DFT results

CsTlOsO4 in I-4, no. 82
functional: r²SCAN+rVV10
E_f: -1.2 eV/atom

SrCoO3 in P63/mmc, no. 194
functional: r²SCAN+U
average Bader charge of Sr: 1.68 e
average Bader charge of Co: 1.59 e
average Bader charge of O: -1.09 e

SrSO4 in P6422, no. 181
functional: r2SCAN
computed minimum vertical gap between the valence and conduction bands: 6.29 eV

Pd8GaTe2 in Immm, no. 71
functional: r2SCAN
4d-projected local density of states at the Fermi level per eV per palladium atom: 0.41
4s-projected local density of states at the Fermi level per eV per gallium atom: 0.055
4p-projected local density of states at the Fermi level per eV per gallium atom: 0.25
5s-projected local density of states at the Fermi level per eV per tellurium atom: 0.055
5p-projected local density of states at the Fermi level per eV per tellurium atom: 0.71

Mg4Ag5Al in P4/mmm
functional: r2SCAN
Ag 4d orbital occupancy per atom: 9.9
centre of gravity of the occupied Ag 4d states with respect to the Fermi energy: -5.57 eV
Al 3p orbital occupancy per atom: 2.7
centre of gravity of the occupied Al 3p states with respect to the Fermi energy: -3.88 eV

Ag2PbZrCl8 in P-1
functional: r²SCAN+rVV10
effective electron mass at 2° to the c direction: 0.81 m₀
electron effective mass me* at 20° from a: 12 m₀
me* at 20° from the (010) plane normal: 15 m₀

ordered Hf0.5Zr0.5Nb in Cmm2, no. 35
functional: r2SCAN
Hf 5d orbital occupancy per atom: 3.0
centre of gravity of the occupied Hf 5d states with respect to the Fermi energy: -1.40 eV
Zr 4d orbital occupancy per atom: 3.1
centre of gravity of the occupied Zr 4d states with respect to the Fermi energy: -1.31 eV
Nb 4d orbital occupancy per atom: 4.3
centre of gravity of the occupied Nb 4d states with respect to the Fermi energy: -1.63 eV

YZr2Ru3 in P4/mmm, no. 123
functional: r2SCAN
Bader volume averaged over Y sites: 14.2 Å^3
Bader volume averaged over Zr sites: 13.1 Å^3
Bader volume averaged over Ru sites: 22.7 Å^3

SrS2O7 in P-1, no. 2
functional: HSE06
computed E_gap: 7.4 eV

YRh3Al2 in P6/mmm, no. 191
functional: r2SCAN
Rh–Al nearest-neighbor distance: 2.46 Å
Y–Al nearest-neighbor distance: 3.23 Å

Zr4CoAu in P4/mmm, no. 123
functional: r2SCAN
Zr 4d orbital occupancy per atom: 3.1
centre of gravity of the occupied Zr 4d states with respect to the Fermi energy: -1.54 eV
Co 3d orbital occupancy per atom: 7.8
centre of gravity of the occupied Co 3d states with respect to the Fermi energy: -2.27 eV
Au 5d orbital occupancy per atom: 9.6
centre of gravity of the occupied Au 5d states with respect to the Fermi energy: -5.22 eV

La2IrSi in Amm2
functional: r2SCAN
unscreened Drude plasma frequency ħω_p: 3.01 eV
minimum unscreened ħω_p over polarizations: 1.75 eV
lowest plasmon energy ħω_pl: 13.09 eV
solar energy absorption of an opaque layer: 44 %
daylight transmission at 10 nm thickness: 25 %
width of the photon-energy range with hyperbolic dispersion: 0.00 eV